First-principles data

When adsorbed HF on bare Re(0001) (coverage 0.95 per nm², intact) is calculated with r²SCAN+rVV10, the minimum F-Re distance between adsorbate F and surface Re is 2.52 angstrom and the largest change in fluorine-hydrogen bond length on adsorption is 0.023 angstrom.